Calculated properties

hexagonal GaN, calcium–boron complex (Ca_Ga–B_Ga), charge 0, Cs symmetry, local vibrational mode: the highest of 9, mainly a stretch of N-B by r2SCAN meta-GGA -> share of the mode's kinetic energy (on the defect's B) 0.61, share of the mode's kinetic energy (on an N 1.44 Å from the defect's B) 0.36, angle of the motion from the c axis (for the defect's B) 9 degrees
In-Ga-O in the amorphous phase (In:Ga at. ratio 1:5), O atom (bonded to 1 In and 2 Ga; 2.73 Å from the defect) at interstitial H (charge -1; as H on metal; nearest metals Ga at 1.6 Å, In at 2.0 Å, In at 3.3 Å, Ga at 3.4 Å and Ga at 3.5 Å) by r2SCAN meta-GGA (remark: not checked against measurements; a learned potential made the glass; usually not the lowest form at this charge; without the cell's charged background, about 0.2 eV higher per unit of positive charge; with the core hole its sign may differ) -> initial-state O 1s binding-energy shift (relative to its element's mean in the defect-free film) 0.03 eV, initial-state O 1s binding-energy shift (relative to the same atom without the defect) -0.25 eV